r²SCAN run on Mo2N (I41/amd), free-standing 0.48 nm diameter [001] nanowire, 12 atoms per repeat, as Mo8N4 (remark: magnetic here, unlike the bulk, perhaps spuriously) finished: maximum atomic magnetic moment = 0.13 μB, lowest signed atom-resolved magnetic moment (positive along the largest moment) = -0.01 μB, Σμ_i over all atoms in the 12-atom cell = 0.96 μB